Calculated properties

formula	symmetry	system	theory	remark	result
C7H6ClNO2	P-1	at 6 GPa	r2SCAN+D3(BJ)	doubtful: the cell isn't fully relaxed	hole mass (harmonic mean over directions) 3.340 m_e
AuAlS2	R3m	-	DFT (LDA)	-	hole mass (harmonic mean over directions) 0.604 m_e; median energy of the optical transitions 4.259 eV
magnesium lanthanum zirconium oxide (MgLa2ZrO6)	R-3	+1% biaxial strain in the (0001) plane	r2SCAN+rVV10	-	hole mass (harmonic mean over directions) 1.128 m_e; energy relative to the unstrained cell 2.665 meV/atom; mean in-plane stress, positive in tension 3.512 GPa
AlBr2I	C2/m	-	r2SCAN+D3(BJ)	doubtful	hole mass (harmonic mean over directions) 1.556 m_e
CsCrS2O8	P-3	-	DFT-PBEsol	doubtful	hole mass (harmonic mean over directions) 7.557 m_e
CaN6	Fddd	-	LMBJ	doubtful	hole mass (harmonic mean over directions) 4.000 m_e
Sn2SSe3	C2/m	C2/m order with 46% unlike pairs	r2SCAN+D3(BJ)-ATM	-	hole mass (harmonic mean over directions) 0.665 m_e; energy relative to the Cm order with 50% unlike pairs 0.165 meV/atom
Pb2Zn2SeTe3	P3m1	-	r2SCAN+rVV10	-	hole mass (harmonic mean over directions) 0.398 m_e